| Formula | Space group | System | Method | Remark | Result | lab value |
|---|---|---|---|---|---|---|
| Sc5N4 | I4/m | spin-orbit: if heavy | phonons alone in r²SCAN, at 300 K | - | phonon-limited resistivity at 300 K 22.09 μΩ cm; mean free path of electrons at 300 K in r2SCAN, with any correction for spin-orbit coupling 12.5 nm | - |
| Sr4As2O | I4/mmm | - | TASK | - | calculated excess of the least direct gap over the band gap in TASK 0.08 eV | - |
| POBr3 | Pnma | - | HSE06+D3 | - | calculated least direct gap 4.58 eV; density 3.48 g/cm³; energy above competing phases 0 meV/atom | POBr3 (phase not stated): density 3.342 g/cm³ (194 K) |
| langasite-type Sr3Ga3TaSi2O14 | - | (20-21) slab | r2SCAN meta-GGA | - | surface energy 1.23 J/m² | - |
| Li5Cd7 | C2/m | - | r2SCAN meta-GGA | - | net moment 0.00 μB per atom | - |
| HfAu2 | I4/mmm | (001) surface | r2SCAN meta-GGA | - | surface energy 1.68 J/m² | - |
| NiAl3 | Pnma | - | r2SCAN meta-GGA | - | shear modulus 74 GPa; Young's modulus 185 GPa | Young's modulus 138 GPa (single crystal, whisker, along its axis, median) |
| stannite CuZn2GaS4 | - | (110) slab | r²SCAN+rVV10 | - | surface energy 0.71 J/m² | - |
| Ti2Si2O7 | C2/m | - | r²SCAN+rVV10 | - | net moment 0.00 μB per atom | - |
| BaCdOTe | P63mc | - | r2SCAN meta-GGA | - | bulk modulus 43 GPa | - |
| Ta3Ni7 | C2/m | (102) slab, nonmagnetic calculation | r²SCAN+rVV10 | - | surface energy 3.20 J/m² | - |
| Mg(SCN)2 | C2/m | - | r2SCAN meta-GGA | - | energy of formation -0.30 eV per atom | - |
| Ba3Ge2N2 | P21/m | (11-1) slab | r²SCAN+rVV10 | - | work function 1.92 eV | - |
| CaNdMgTaO6 | Pc | temperature: 300 | Boltzmann equation in r²SCAN | - | mean lattice thermal conductivity in r2SCAN at 300 K 3.73 W/(m K); lattice thermal conductivity in its worst direction at 300 K by the Boltzmann equation in r2SCAN 3.27 W/(m K); ratio of the best direction's lattice thermal conductivity to the worst's at 300 K by the Boltzmann equation in r2SCAN 1.26; mean width of the phonons, as a share of their frequency, at 300 K by the Boltzmann equation in r2SCAN 2.37 %; share of the lattice thermal conductivity that is tunnelling between modes at 300 K by the Boltzmann equation in r2SCAN 11.75 % | - |
| HgCdPCl | Pmma | - | HSE06, on the structure from r²SCAN+rVV10 | - | electronic permittivity in HSE06 5.09 | - |
| defect chalcopyrite CdGa2S4 | - | - | HSE06 hybrid DFT | - | calculated least direct gap 3.26 eV; calculated band gap with spin-orbit coupling 3.24 eV; density 3.90 g/cm³; energy above competing phases -30 meV/atom | smallest direct gap 3.44 eV (direct, optical absorption), band gap 3.44 eV (single crystal, photoelectric measurements), density 4.03 g/cm³ (defect chalcopyrite) |
| Mg3TeO6 | R-3 | temperature: 300 | HSE06 hybrid DFT | - | lattice thermal conductivity in its best direction at 300 K by the Boltzmann equation in HSE06 7.57 W/(m K); mean lattice thermal conductivity with one isotope of each element at 300 K by the Boltzmann equation in HSE06 7.63 W/(m K); share of the heat-carrying phonons' scattering that is by four-phonon collisions at 300 K by the Boltzmann equation in HSE06 5.8 %; free path beyond which half of the heat is carried at 300 K by the Boltzmann equation in HSE06 36.9 nm; lattice thermal conductivity along a at 300 K by the Boltzmann equation in HSE06 7.54 W/(m K); lattice thermal conductivity along b at 300 K by the Boltzmann equation in HSE06 7.54 W/(m K) | - |
| ZnWN2 | P63/mmc | - | r2SCAN meta-GGA | - | lattice thermal conductivity along a at 300 K by the Boltzmann equation in r2SCAN 22.28 W/(m K); lattice thermal conductivity along b at 300 K by the Boltzmann equation in r2SCAN 22.28 W/(m K); lattice thermal conductivity along c at 300 K by the Boltzmann equation in r2SCAN 6.91 W/(m K); free path beyond which half of the heat is carried at 300 K by the Boltzmann equation in r2SCAN 20.3 nm; mean lattice thermal conductivity with one isotope of each element at 300 K by the Boltzmann equation in r2SCAN 18.24 W/(m K); share of the heat-carrying phonons' scattering that is by four-phonon collisions at 300 K by the Boltzmann equation in r2SCAN 20.3 % | - |
| Te4O9 | R-3 | - | Boltzmann equation in r²SCAN+rVV10 | - | share of the lattice thermal conductivity that is tunnelling between modes at 300 K by the Boltzmann equation in r2SCAN 12.37 %; ratio of the best direction's lattice thermal conductivity to the worst's at 300 K by the Boltzmann equation in r2SCAN 2.61; lattice thermal conductivity in r2SCAN with dispersion forces at 300 K in the worst direction 1.32 W/(m K); mean width of the phonons, as a share of their frequency, in r2SCAN with dispersion forces at 300 K 1.9 %; mean lattice thermal conductivity at 300 K by the Boltzmann equation in r2SCAN 2.72 W/(m K) | - |
| Ba2Pt3Ge5 | Ibam | (211) surface | r2SCAN meta-GGA | perhaps lowered by a distortion | surface energy 0.79 J/m² | - |
| SnTe2 | P-3m1 | (01-11) surface | r2SCAN meta-GGA | - | work function 5.44 eV | - |
| CdGeN2 | Pna21 | temperature: 300, mass of: Cd, mass: 65.4 | Boltzmann equation in r²SCAN, with Cd's mass set to 65.4 | - | mean lattice thermal conductivity at 300 K by the Boltzmann equation in r2SCAN, with one element's mass changed 33.03 W/(m K); lattice thermal conductivity in its best direction at 300 K by the Boltzmann equation in r2SCAN, with one element's mass changed 35.01 W/(m K); lattice thermal conductivity in its worst direction at 300 K by the Boltzmann equation in r2SCAN, with one element's mass changed 30.21 W/(m K); ratio of the best direction's lattice thermal conductivity to the worst's at 300 K by the Boltzmann equation in r2SCAN, with one element's mass changed 1.16; mean lattice thermal conductivity with one isotope of each element at 300 K by the Boltzmann equation in r2SCAN, with one element's mass changed 34.31 W/(m K); mean width of the phonons, as a share of their frequency, at 300 K by the Boltzmann equation in r2SCAN, with one element's mass changed 0.80 % | - |
| Sr3Ga2O6 | I4/mmm | - | HSEsol | - | calculated band gap 2.92 eV | - |
| La2S3 | P21/m | (30-1) slab | r2SCAN meta-GGA | - | ionization potential 5.87 eV | - |
| wurtz-stannite AgCd2GaS4 | - | - | Boltzmann equation in r²SCAN | - | ratio of the best direction's lattice thermal conductivity to the worst's at 300 K by the Boltzmann equation in r2SCAN 1.11; lattice thermal conductivity in its worst direction at 300 K by the Boltzmann equation in r2SCAN 1.85 W/(m K); mean width of the phonons, as a share of their frequency, in r2SCAN at 300 K 2.2 %; mean lattice thermal conductivity at 300 K by the Boltzmann equation in r2SCAN 1.98 W/(m K) | - |
| AgZn3GaS5 | C2221 | - | HSE06 hybrid DFT | - | net moment 0.00 μB per atom | - |
| Sc2NiGe | P21/m | - | r²SCAN, with independent particles | - | film's extinction coefficient k at 365 nm 2.21; film's refractive index n at 365 nm 2.27 | - |
| Ag2HgSiSe2S2 | C2 | - | r2SCAN meta-GGA | - | electron-phonon coupling λ with 0.05 holes per atom in r2SCAN 0.654; logarithmic mean energy of the phonons that couple with 0.05 holes per atom in r2SCAN 5.0 meV; superconducting temperature by anisotropic theory with 0.05 holes per atom in r2SCAN 1.4 K; superconducting temperature with 0.05 holes per atom in r2SCAN 1.3 K | - |
| SrO2 | Immm | (101) slab | r2SCAN meta-GGA | perhaps lowered by a distortion | surface energy 0.48 J/m² | - |
| Na4NiSb2O8 | P21/c | - | r²SCAN+U | - | free path beyond which half of the heat is carried at 300 K by the Boltzmann equation in r2SCAN+U 31.6 nm; share of the heat-carrying phonons' scattering that is by four-phonon collisions at 300 K by the Boltzmann equation in r2SCAN+U 11.0 % | - |
| ThRu3B2 | P6/mmm | - | r2SCAN meta-GGA | - | energy of formation -0.55 eV per atom | - |
| YAuIn | P-62m | - | r2SCAN meta-GGA | - | density 9.74 g/cm³; energy above competing phases -75 meV/atom; cohesive energy 4.18 eV/atom; states at Fermi level 0.34 per eV per atom | - |